## rhombohedral ordered Nb3In0.5Ga0.5 (space group R-3, No. 148)
DFT (r2SCAN) results
average interband ε₂ between 800 and 2500 nm: 50

## tetragonal Ir3Ti2Mg (space group P4/mmm, No. 123)
DFT (r2SCAN) results
average QTAIM atomic volume of Mg: 5.1 Å³
average QTAIM atomic volume of Ti: 8.6 Å³
average QTAIM atomic volume of Ir: 22.6 Å³

## rhombohedral RaNi3V2O10H2 (space group R-3m, No. 166)
r2SCAN+U results
Vzz at the V nucleus: -0.83 ×10²¹ V/m²
quadrupole asymmetry parameter for vanadium: 0.04
modulus of the vanadium nuclear quadrupole coupling e²Qq/h: 1.05 MHz
maximum vanadium nuclear quadrupole resonance (NQR) frequency: 0.225 MHz
Vzz at the H nucleus: 3.34 ×10²¹ V/m²
quadrupole asymmetry parameter for hydrogen: 0.00

## hexagonal LaBaSi4N7 (space group P6_3mc, No. 186)
DFT (r2SCAN) results
nearest-neighbour Si–N distance: 1.70 angstrom
nearest-neighbour La–N distance: 2.44 angstrom
nearest-neighbour Ba–N distance: 3.03 angstrom